[the Boltzmann equation for a metal (on r2SCAN's electron-phonon coupling, with PBEsol's spin-orbit correction)] La₂Sb₄Zn (space group P-4m2, no. 115), spin-orbit: if heavy: resistivity due to phonon scattering at 300 K, calculated with the r2SCAN functional and any correction for spin-orbit interaction = 43.38 μΩ cm, phonon-limited resistivity at 300 K along the most conductive direction (r2SCAN, with any spin-orbit correction) = 31.22 μΩ cm, resistivity along the most resistive direction divided by that along the least resistive (r²SCAN, any spin-orbit correction included) = 6.28, r2SCAN electron mean free path at 300 K, including any spin-orbit correction = 5.5 nm, τ_Drude (300 K, r2SCAN, SOC-corrected where applicable) = 6.2 fs, r2SCAN resistivity of a square wire of width 8 nm at 300 K, including any spin-orbit correction = 54.2 μΩ cm
[DFT-r2SCAN] zinc-blende BN: magnetic moment per atom = 0.00 Bohr magnetons per atom